Calculated properties

Crystal  Space group  System  Functional  Result
BaPbSn2O6  Pmm2, No. 25  -  DFT (PBE)  lattice constant a 4.176 Å; lattice constant b 8.329 Å; lattice constant c 4.175 Å; density 7.752 g/cm³; mean distance to the nearest neighbour 2.207 Å; shortest distance from Sn to its first shell of neighbours 2.056 Å
TiGeSi  Fdd2  at 1.5 GPa  DFT (PBE)  lattice constant a 4.918 Å; lattice constant b 8.678 Å; lattice constant c 8.429 Å; density 5.487 g/cm³; mean distance to the nearest neighbour 2.587 Å